Calculations on interstitial H next to interstitial H in zinc-blende GaP (space group F-43m) (in its lowest form at each charge) with DD-r2SCAN (remark: not checked against measurements) yield a relaxation volume of the defect with charge 0 of 6.0 Å³, a (dE_f/dε_∥)_min over orientations, (001) biaxial strain, tension positive, q = 0 of -48 meV/%, a largest (most positive or least negative) strain derivative of the formation energy among defect orientations, (001) biaxial tension, q = 0 of -34 meV/%, a minimum ∂E_form/∂ε over orientations, uniaxial tension along [110] with lateral relaxation, charge state 0 of -24 meV/% and a maximum ∂E_form/∂ε over orientations, uniaxial tension along [110] with lateral relaxation, charge state 0 of -17 meV/%. With ωB97M-V//ωB97X-D3(BJ), we obtain for the GeHCl3···AlH2Cl product complex formed by gas-phase ligand exchange between GeCl4 and AlH3 (2S+1 = 1) (remark: not checked against measurements) an enthalpy at 298 K with respect to the infinitely separated reactants of -138.8 kJ mol⁻¹. With LAK on r2SCAN geometries, we obtain for an In atom (bonded to 5 O; 3.59 Å from the defect) at interstitial H (charge -1; as a hydroxyl; nearest metals Zn at 2.3 Å, Zn at 2.5 Å, Ga at 2.6 Å, Zn at 2.6 Å and Ga at 2.7 Å) in amorphous InGaZnO4 (remark: such values missed their lab check, which had only other elements; a learned potential made the glass; metals trap two of the electrons, and in HSE06 such forms are almost never as stable as charge +1; the sign means little, as η is near 1) a quadrupole coupling constant C_Q of ¹¹⁵In of -209 MHz. With transition-state theory on rev-vdW-DF2//r2SCAN+rVV10, we obtain for (cyclopentadienyl)tris(dimethylamido)hafnium adsorbed on a full inhibitor layer of trimethoxy(propyl)silane (bound by Si(nPr)(OMe)3 + H* → SiC5H13O2* + CH4O; 2.5 per nm²), less one molecule per cell, on amorphous HfO2 surface bearing 6.7 OH groups per nm² (1.19 nm² surface unit cell, gas-phase pressure of 10 Pa) (remark: not checked against measurements; one patch of a glass that a learned potential made; with estimated vibrations) a log10(θ) at adsorption-desorption equilibrium for the intact molecule, 250 °C, reactions ignored of -7.2. With CCSD(T)//ωB97X-D3(BJ), we obtain for gaseous SnOF (name: fluorooxotin) (remark: not checked against measurements) an IP_vert of 10.67 eV, an electron affinity at the fixed neutral geometry of 2.94 eV, an electron affinity (adiabatic) of 3.21 eV and a VDE of the anion of 3.47 eV. With rev-vdW-DF2, we obtain for the reaction Hf(NH)Br2* → HfNBr2* + H* on Hf/N-terminated HfN(100) (remark: the program warned about an electronic state; the barrier may be too low, as DFT didn't follow the whole path) a length of the breaking N-H bond in the transition state of 1.38 Å, an absolute value of the transition-state imaginary frequency, frozen slab of 1297 cm^-1, a net atomic Bader charges summed over the adsorbate in the transition state of -1.12 e and a ZPE correction to E_a,fwd of -0.11 eV. With DLPNO-CCSD(T)/CBS//B3LYP-D4 plus ωB97M-V/SMD solvation, we obtain for the aqueous reaction CH3C(O)OOH + SiHF(SiH3)2 → CH3COOH + SiF(OH)(SiH3)2 (undissociated molecules at 1 mol/L in pure water, no explicit solvent) (remark: checked against only a few measurements) a free-energy change ΔG from reactants to products at 25 °C of -444.0 kJ mol⁻¹. With r2SCAN, we obtain for an In atom (with a share of the trapped electrons; neighbours O at 2.19, 2.21, 2.22 and 2.33 Å; nearest metal In at 3.25 Å; 2.2 Å from the defect) at an O vacancy (charge 0; the missing O was bonded to 2 In and 1 Ga; nearest metals In at 2.2 Å, In at 2.3 Å, Ga at 2.9 Å, In at 3.0 Å and Zn at 3.4 Å) in amorphous phase of In-Ga-Zn-O with 2:3:1 cation stoichiometry (remark: not checked against measurements; a learned potential made the glass; it may ionize in a larger cell; with the core hole its sign may differ) an initial-state ΔBE(In 1s) vs. the In mean in the defect-free film of 0.17 eV and an initial-state In 1s core-level binding energy shift relative to the same atom in the defect-free structure of -0.29 eV.